cesium silver manganese bromide Cs3Ag2MnBr9 (P-3m1, no. 164)
functional: r2SCAN+U+rVV10
largest spin moment within a sphere: 4.35 μB